KMgSb (P4/nmm) | GW (G0W0 from PBE) | calculated VBM–CBM gap 1.96 eV
TaNbCo$_6$ (P$\bar{6}$m2), +1.5% uniaxial strain along [11-20], other dimensions held | PBEsol | electronic DOS in a window of about ±0.2 eV centered on the Fermi energy 1.009 states/eV per atom
MnPbO$_3$ (R3m), on the lattice of MnSnO3 | r2SCAN | net magnetic moment μ 0.60 μ_B/atom
CuInSi (I4mm) | rev-vdW-DF2 | electronic DOS in a window of about ±0.2 eV centered on the Fermi energy 0.414 states/eV per atom | mean carrier speed at the Fermi energy 10.21 10⁵ m/s
rocksalt HfN (Fm$\bar{3}$m) | LAK (remark: without LO-TO splitting) | highest phonon wavenumber at q = 0 (without LO–TO splitting) 488 cm⁻¹
V$_2$CN (P4/mmm) | PBE | lowest optical phonon frequency at Γ (imaginary shown as negative) 202.4 cm⁻¹
KNbS$_3$ (R3m) | MACE-MPA-0+D3(BJ) (machine-learned potential) | cell volume per atom 23.2 Å³ per atom
Ta$_2$VC$_3$ (Immm) | PBEsol | electronic DOS in a window of about ±0.2 eV centered on the Fermi energy 0.411 states/eV per atom
FeCo2NiB4 (Pm) | PBE | cell volume per atom 7.8 Å³ per atom
Pb$_2$ZrTiO$_6$ (P4mm), +1% uniaxial strain along [110] | PBEsol | calculated smallest valence-to-conduction band gap at the same k-point 2.801 eV
Sr4SeS3 (Pm-3m) | PBE0 | calculated smallest valence-to-conduction band gap at the same k-point 3.977 eV
Pb$_2$SiGe$_3$ (Cm), +3.6% uniaxial strain along [001] | PBEsol | cell length a 14.17 angstrom | lattice parameter b 4.210 angstrom | unit cell dimension c 6.297 angstrom | calculated density 6.512 g/cm3 | average nearest-neighbour interatomic distance 2.534 angstrom | minimum distance from Ge to its nearest neighbors 2.418 angstrom
SiO$_2$ (P6$_2$22), +3% biaxial strain in the (0001) plane, other dimensions held | PBE | mean biaxial stress (tension positive) 7.963 GPa
RuFe$_6$ (C2/m), +1.5% uniaxial strain along [010] | LDA | net magnetic moment μ 2.01 μ_B/atom
Cu3Al (Pmmn), +0.5% biaxial strain in the (010) plane | EAM (force field) | elastic strain energy 0.428 meV atom⁻¹ | mean biaxial stress (tension positive) 1.118 GPa
BaSeO$_3$ (P2$_1$/m), on the lattice of SrSeO3 | PBEsol | average nearest-neighbour interatomic distance 1.883 angstrom | mean bond length between the Ba site and its 7 nearest neighbours 2.668 angstrom